With vdW-DF2, we obtain for Br2 on 1 ML fcc-site H preadsorbed on Ru(0001) (coverage 0.99 per nm², reacted: split into 2 × Br (on Ru), 1 Br-Br bond opened) (remark: not checked against measurements; other products may be lower) a reactive adsorption energy from the gas (negative if exothermic) of -1.23 eV.
Calculations on an O vacancy with added H near the interface of amorphous SiO2 on amorphous InGaZnO4 (6.4 Å into the amorphous InGaZnO4 from interface 1) with DFT-HSE06 (remark: one site in one model; shallow levels aren't counted; the passivant doesn't stay bonded at the defect; includes a wider rearrangement of the stack) yield a stable charge across the gap of amorphous InGaZnO4 of 3 e.
Calculations on the etch step (*O)SiF3 + HF(g) → *OH + SiF4(g) (HF breaking the last Si-O back bond; once the site has reacted with 1 HF) on α-quartz SiO2(0001) surface with 9.7 F atoms/nm² (supercell cross-section 1.44 nm²) with r2SCAN+rVV10 yield a change in the cell's outward dipole (at the transition state, from the surface before the step) of -0.19 e Å and a change in the cell's outward dipole (after the step, with any gaseous product gone, from the surface before the step) of 0.02 e Å.
With ωB97M-V//ωB97X-D3(BJ), we obtain for MoO2Br2 + HCl → MoO2BrCl + HBr (gas-phase protonolysis) a Eckart tunneling factor at the highest transition state (100 °C) of 1.2, a Eckart tunneling factor at the highest transition state (200 °C) of 1.1, a Eckart tunneling factor at the highest transition state (300 °C) of 1.1 and a Eckart tunneling factor at the highest transition state (400 °C) of 1.1.
Calculations on the reaction FC6H4NH2 → C6H5FN* + H* (by N-H scission, opening one of the surface's Si-N bonds) on amorphous Si3N4 with 4.3 NH2 and 4.3 NH per nm² (1.16 nm² cell) with r2SCAN+rVV10 (remark: this method missed its lab check on barriers; a lower path may exist; its edge-sharing tetrahedra may be unusually reactive; one patch of a glass that a learned potential made; the adsorbed and transition states count from slightly different forms of the surface; the slab has a lower form) yield an activation barrier (from the adsorbed state) of 1.56 eV.
Calculations on Ni_i in monoclinic HfO2 [P21/c] (charge +3, spin 1/2, about C1 symmetry, nucleus: O with 4 Hf at 2.15 to 2.27 Å, 2.62 Å from the atom with the most spin) with PBEsol on HSE06 geometries yield an isotropic ¹⁷O hyperfine coupling a of -13.3 MHz, an axial ¹⁷O hyperfine coupling b (A∥ = a + 2b) of -12.2 MHz, a quadrupole coupling eQVzz/h of ¹⁷O of -2.17 MHz and a net spin on the atom (in its Voronoi cell) of 0.076 electrons.
With DD-PBE0 on HSE06 geometries, we obtain for Ir_Ga in InGaZnO4 (indium gallium zinc oxide) [P2/m] (Ga and Zn ordered in rows, charge +1, spin 1/2, about Cs symmetry, nucleus: O with 1 Ir at 2.01 Å and 3 In at 2.21 to 2.29 Å, 2.01 Å from the atom with the most spin) an isotropic ¹⁷O hyperfine coupling a of -1.11 MHz, an axial ¹⁷O hyperfine coupling b (A∥ = a + 2b) of -1.48 MHz, a quadrupole coupling eQVzz/h of ¹⁷O of -4.41 MHz and a net spin on the atom (in its Voronoi cell) of 0.008 electrons.
With r2SCAN ΔSCF, we obtain for an O atom (of a hydroxyl; neighbours In at 2.15 Å (which has 5 O), In at 2.25 Å (5 O), In at 2.35 Å (4 O); H at 0.981 Å; 0.98 Å from the defect) at interstitial H (charge -1; as a hydroxyl; nearest metals In at 2.5 Å, In at 2.7 Å, Zn at 2.7 Å, In at 2.8 Å and Ga at 3.0 Å) in amorphous In-Ga-Zn-O (In:Ga:Zn = 2:1:1) (remark: a learned potential made the glass; metals trap two of the electrons, and in HSE06 such forms are almost never as stable as charge +1; includes a lasting rearrangement of the glass; without the cell's charged background, about 0.2 eV higher per unit of positive charge) a core-level O 1s binding-energy shift (relative to its element's mean in the defect-free film) of 1.68 eV.
With rev-vdW-DF2, we obtain for the Pd(100) slab with a single Pt-for-Pd substitution at 1.9 Å depth a height of Pt above the clean surface's top atoms of -1.92 Å, a displacement of Pt from the lattice site of 0.01 Å, a distance from Pt to the nearest Pd of 2.75 Å, a Bader charge of Pt of -0.12 e and a largest displacement of a host atom of 0.01 Å.
Calculations on gaseous iBu (name: isobutyl radical) with ωB97M-V without VV10//ωB97X-D3(BJ) (remark: not checked against measurements) yield a mean static electronic polarizability of 7.99 Å³.
Calculations on Sc on La's site in hexagonal La2O3 [P-3m1] (with the pure elements as reservoirs) with rev-vdW-DF2 with HSE06 band edges (remark: not checked against measurements) yield a formation energy with Fermi level in mid gap of 0.34 eV and a most stable charge with Fermi level in mid gap of 0.00 e.
Calculations on the C_O–C_O complex in α-Al2O3 [R-3c] (charge -2, atom: Al with 3 O at 1.83 to 1.92 Å and 2 C at 1.86 to 1.93 Å, 1.9 Å from the defect) with PBEsol ΔSCF on r2SCAN geometries (remark: such values missed their lab check, which had only other elements) yield a core-level Al 2p binding-energy shift (relative to the perfect crystal) of -2.70 eV.
Calculations on the cleavage of the Si–Ge bond by aqueous HF2⁻ in the SiH2(GeH3)-GeH3 cluster model of SiGe (3 additional explicit water molecules, 1 M etchant, associative mechanism) with ωB97M-V/C-PCM//B3LYP-D4 (remark: this method missed its lab check; the change with temperature is unreliable; rough, as its top isn't a saddle; ωB97M-V's barriers for Ge and SiGe are far above those from measured etch rates) yield a log10 of the Eyring rate per bond in s⁻¹ (80 °C, 1 mol/L of etchant) of -0.4.
With DFT-HSE06, we obtain for Ca_Ta in B-Ta2O5 [C2/c] (chemical potentials referenced to the elemental phases) (remark: a hybrid suits this metal reservoir poorly; not checked against measurements) a formation energy with Fermi level in mid gap of 4.71 eV, a most stable charge with Fermi level in mid gap of -3 e, a formation energy with Fermi level at valence band top (charge -1) of 8.99 eV, a formation energy with Fermi level at valence band top (charge -2) of 10.31 eV and a formation energy with Fermi level at valence band top (charge -3) of 11.85 eV.
With optB88-vdW//r2SCAN+rVV10, we obtain for the reaction [C4H9S]* + Mo(PhEt)2 → [C4H9S]Mo(PhEt)* + PhEt (Mo(PhEt)2 = bis(ethylbenzene)molybdenum) at a full inhibitor layer of butanethiol (bound by BuSH → C4H9S* + ½ H2; 5.6 per nm²) on bare TiN(100) slab (simulation cell cross-section 1.78 nm²) (remark: not checked against measurements; from a constrained structure, not a true saddle; its electronic state is in doubt; the reference layer relaxed to a lower form) an activation barrier (from the adsorbed state) of 6.30 eV.
With RPBE//rev-vdW-DF2, we obtain for Al(acac)I adsorbed on Al-terminated θ-CuAl2(001) (acac: acetylacetonate) (remark: the same calculation in rev-vdW-DF2 missed its lab check; the surface itself rearranges) a formation energy (against Al(s), CH4(g), H2O(g), HI(g) and H2(g)) of 3.16 eV.